With HSE06, we obtain for a germanium–oxygen divacancy (VGe–VO) in quartz-type germanium oxide (charge +1, spin 1/2, about C1 symmetry, nucleus: Ge with 4 O at 1.70 to 1.92 Å, part of the defect, 4.25 Å from the atom with the most spin) a CQ(⁷³Ge) of -67.8 MHz, a quadrupole asymmetry parameter of 0.11 and an integrated spin magnetization in the atom's Voronoi volume of 0.000 electrons.